First-principles data

Compound; System; Method; Remark; Harmonic wavenumber [cm-1]
zinc oxide; pair made of S substituting for O and a Zn vacancy, charge 0, Cs symmetry, local vibrational mode: the 3rd highest of 4 found about its light atoms, in a phonon gap; PBEsol at r²SCAN's lattice; its lab check passed, but had no case like this; 336